DFT results

Compound, Space group, Case, Functional, Remark, Result
reaction MoO(Cp)* → MoO* + (Cp)* on Mo(321), -, -, harmonic transition-state theory on optB88-vdW//rev-vdW-DF2, "the same calculation in rev-vdW-DF2 missed its lab check on barriers; an adsorbate's ring lies on the surface, and has nearly left its metal", log10(kf/s⁻¹) at 200 °C 8.3; log10(kf/s⁻¹) at 300 °C 9.1; log10(kf/s⁻¹) at 400 °C 9.7
AlI adsorbed on Al/Cu-terminated θ-CuAl2(101), -, -, optB88-vdW//rev-vdW-DF2, the same calculation in rev-vdW-DF2 missed its lab check, "energy of adsorption (negative = exothermic) -1.91 eV; formation energy with Al(s), HI(g) and H2(g) as reference states -1.59 eV"
C interstitial near the SiO2/4H-SiC(1-100) interface, -, "0.9 Å into the 4H-SiC from interface 1, bonded to 3 C at charge +2, bonded to 3 C + 1 Si at charge -2", r²SCAN, one site in one model; one charge is only metastable; includes a wider rearrangement of the stack; the defect moves or rebonds away from this site; the same calculation in HSE06 missed its lab check, -1/-2 CTL referenced to the 4H-SiC VBM 3.02 eV
bixbyite In2O3, Ia-3, "Mo on In's site next to interstitial F, charge 0, spin 1, on the In site with 6 O at a mean 2.19 Å, about C1 symmetry, nucleus: In with 6 O at 2.13 to 2.25 Å, 3.34 Å from the atom with the most spin", DD-PBE0 on HSE06 geometries, -, CQ(¹¹⁵In) 153 MHz; integrated spin magnetization in the atom's Voronoi volume 0.011 electrons